SrCdO2 in P3m1 | hybrid DFT (HSE06) (remark: or more) | least vertical distance from the electrons' band to the next, near its edge, in HSE06 3 eV
rhombohedral ordered In0.5Ga0.5F3 in R-3, No. 148 | hybrid DFT (HSE06) (remark: or more) | least vertical distance from the electrons' band to the next, near its edge, in HSE06 3 eV | least vertical distance from the electrons' band to the next, near its edge, in HSE06, up to 5 eV 5.00 eV
LiSr6Al6TaO18 in R-3, carriers: electrons | hybrid DFT (HSE06) | least vertical distance from the electrons' band to the next, near its edge, in HSE06 0.12 eV | least vertical distance from the electrons' band to the next, near its edge, in HSE06, up to 5 eV 0.12 eV